Task: estimate the PBEsol+DMFT result for Hf substituting for Zr (site 1 of 2) in Zr3TiN4 [I4/mmm] (8.33% Hf).
Answer: maximum long-time d-shell magnetic moment in the paramagnetic phase 0.162 Bohr magnetons and largest instantaneous d-electron local moment 1.449 Bohr magnetons

Task: estimate the PBEsol+DMFT result for a neutral Mn-on-Ti antisite in InMnTiS3 [Cmcm] (36-atom cell) (remark: not the ground state).
Answer: maximum long-time d-shell magnetic moment in the paramagnetic phase 4.362 Bohr magnetons and largest instantaneous d-electron local moment 4.420 Bohr magnetons